## CuAlTi$_{2}$O$_{6}$ [R3], (0001) biaxial strain, ε = -1.2%
DFT (PBEsol) results
computed band gap: 1.0 eV